compound & space group & case & theory & magnetic-ion share of the DMFT DOS at the gap edge where that share is smaller (0 if gapless or if a wide band sets the gap) [%] \\
\hline
FeNiP & Pnma & double counting: fixed, kelvin: 300 & PBEsol+DMFT at 300 K with a fixed double counting & 0.0 \\